CsLiCd2Te3 [P2221]
functional: r2SCAN+rVV10
density ρ: 5.22 g/cm3
energy above the convex hull of competing phases: 53 meV per atom
atomisation energy per atom: 2.65 eV per atom

BiCdTe3Tl [P63mc]
functional: r2SCAN+rVV10
density ρ: 7.17 g/cm3
energy above the convex hull of competing phases: 28 meV per atom
atomisation energy per atom: 2.66 eV per atom

Th2Pd2Sn [Cmmm]
functional: DFT-PBEsol
density ρ: 11.33 g/cm3
DOS at E_F: 0.81 per eV per atom

As2Cs2S6Sn [P-3m1]
functional: r2SCAN+rVV10
density ρ: 3.89 g/cm3
energy above the convex hull of competing phases: -33 meV per atom
atomisation energy per atom: 3.46 eV per atom

K2InBi [I41cd]
functional: DFT-r2SCAN
density ρ: 4.20 g/cm3
atomisation energy per atom: 1.98 eV per atom

AgCl6Cs2W [Fm-3m]
functional: r2SCAN+rVV10
density ρ: 4.69 g/cm3
atomisation energy per atom: 3.63 eV per atom

TbTe4Tl [P4/nbm]
functional: DFT-r2SCAN
density ρ: 7.14 g/cm3
energy above the convex hull of competing phases: 10 meV per atom

LiNaO4Sc2 [Imma]
functional: DFT-r2SCAN
density ρ: 3.49 g/cm3
energy above the convex hull of competing phases: 44 meV per atom
atomisation energy per atom: 5.90 eV per atom